Calculated properties

Task: estimate the r²SCAN result for Hf$_2$ZrC$_2$ (10$\bar{1}$) (C2/m, #12).
Answer: surface energy 2.0 J/m²

Task: estimate the r²SCAN result for CuAl(SO$_4$)$_2$ (111) (C2/m, #12).
Answer: surface energy 0.5 J/m²

Task: estimate the r²SCAN result for FeSi-type TcSi (100).
Answer: surface energy 2.5 J/m²

Q: What does r²SCAN give for LaZn$_3$Ge (110) (Cmcm, #63)?
A: The surface energy is 1.1 J/m².